crystal  symmetry  system  theory  remark  result
GeSiS4  I-4  Rh on Ge's site  r²SCAN, against HSE06's band edges  -  donor level below the CBM 2.50 eV; acceptor ionisation energy (EA − EV) 1.90 eV; ionisation energy of the defect's deepest level with respect to the closer band edge 1.67 eV
tetragonal Mg14HgCdO16  #123  substitutional Y impurity at the Mg site (Y_Mg)  a hydrogen-like model (on r²SCAN's band mass)  a hydrogen-like estimate  donor level below the CBM 0.03 eV; ionisation energy of the defect's deepest level with respect to the closer band edge 0.03 eV
MgCdSe2  P-4m2  Tl on Mg's site  r²SCAN+rVV10, against HSE06's band edges  -  donor level below the CBM 1.05 eV; ionisation energy of the defect's deepest level with respect to the closer band edge 1.05 eV; defect-related photoluminescence (PL) peak energy 0.91 eV; classical barrier for nonradiative carrier capture 0.39 eV
orthorhombic MgZnSe2  #31  substitutional Pb impurity at the Zn site (Pb_Zn)  r²SCAN, against HSE06's band edges  -  donor level below the CBM 1.86 eV; ionisation energy of the defect's deepest level with respect to the closer band edge 1.07 eV